Calculated properties

Ge3 Pd2 Sm3(010) (space group Cmcm, orthorhombic) | r²SCAN | molecular H2S adsorption energy (DFT, r2SCAN): -0.75 eV
Pd1 Sn1 Tb1(11-21) (space group P-62m, hexagonal) | r²SCAN | molecular H2S adsorption energy (DFT, r2SCAN): -0.71 eV
Pt3 Sc2 Si5(010) (space group Cmc2_1, orthorhombic) | r²SCAN | molecular H2S adsorption energy (DFT, r2SCAN): -0.50 eV
Nb2Ni3Ga (space group P63/mmc), (0001) surface | r²SCAN | molecular H2S adsorption energy (DFT, r2SCAN): -0.73 eV
In2 Pd2 Tl1(0001) (space group P-3m1, trigonal) | r²SCAN | molecular H2S adsorption energy (DFT, r2SCAN): -0.53 eV
Bi8 Pd1 Sr4(113) (space group Pmm2, orthorhombic) | r²SCAN | molecular H2S adsorption energy (DFT, r2SCAN): -0.53 eV
rocksalt titanium(III) nitride(100) (space group Fm-3m, cubic) | r²SCAN | molecular H2S adsorption energy (DFT, r2SCAN): -0.35 eV
Al1 Ge1 Pd5(101) (space group P4/mmm, tetragonal) | r²SCAN | molecular H2S adsorption energy (DFT, r2SCAN): -0.82 eV
Hf2 Pd3 Zn1(110) (space group P4mm, tetragonal) | r²SCAN | molecular H2S adsorption energy (DFT, r2SCAN): -0.80 eV
Ge1 Pd1 Sb1(001) (space group Pbca, orthorhombic) | r²SCAN | molecular H2S adsorption energy (DFT, r2SCAN): -0.38 eV
Bi1 Pd2 Te2(0001) (space group P6_3/mmc, hexagonal) | r²SCAN | molecular H2S adsorption energy (DFT, r2SCAN): -0.08 eV
B2 Ni1 W2(112) (space group Immm, orthorhombic) | r²SCAN | molecular H2S adsorption energy (DFT, r2SCAN): -1.31 eV